Formula, Symmetry, System, Theory, Remark, Substitutional energy [eV]
CdHgSeTe, P-4m2, "S substituting for Te (next to 4 Hg), 1 in 8", PET-OMat-S (machine-learned potential), -, 0.12
MnNa2TeO6, "R3, No. 146", "point defect N_O (3-fold site), 1 out of 24", r2SCAN+rVV10, doubtful: it includes the strain energy of another functional's geometry, 4.37
V5S4, "I4/m, No. 87", "point defect Sb_V (12-fold site), 1 out of 15", SG4, doubtful: it includes the strain energy of another functional's geometry, 4.15
WY3O7, "C2221, No. 20", "point defect Se_O (site 2 of 5), 1 out of 28", PBEsol, -, 5.40
spinel Mg2SiO4, -, "point defect Cd_Mg, 1 out of 16", r²SCAN, doubtful: two programs disagree under PBEsol, 4.40
Bi2Ca2O7, "Imma, No. 74", "point defect Ti_Bi (site 2 of 2), 1 out of 8", r2SCAN+rVV10, doubtful: it includes the strain energy of another functional's geometry, -5.71
Zn3MgS4, "P-43m, No. 215", "point defect Cl_S, 1 out of 16", r²SCAN, -, 1.88
WTa2Se2Te4, "P3m1, No. 156", "point defect As_Se (site 1 of 2), 1 out of 8", HSE06, doubtful: it includes the strain energy of another functional's geometry, 1.09